Calculated properties

We ran HSE06-D3//r²SCAN+rVV10 on ClF3 adsorbed on hydroxylated monoclinic HfO2(-111), with 2.3 terminal OH, 2.3 bridging OH and 2.3 H2O per nm² (coverage 0.76 per nm², intact) (remark: not checked against measurements; partly dissociated, with a bond stretched by over 18%) and found that its adsorption energy, defined as E(adsorbate/surface) − E(surface) − E(free adsorbate) is -1.52 eV.
When the band of the scissor of NH2 bonded to Si (3 modes per cell) at the reacting site after the step N-H* + Hf(NEtMe)4 → N-Hf(NEtMe)3* + HNEtMe on NH2/NH-terminated β-Si3N4(0001) (6.0 NH2 nm⁻², 6.0 NH nm⁻²) (1.5 nm² supercell) is calculated with DFT-PBEsol (remark: such values missed their lab check in r2SCAN+rVV10; the product may have lower forms), the intensity-weighted centroid of the harmonic frequencies is 1467 cm⁻¹.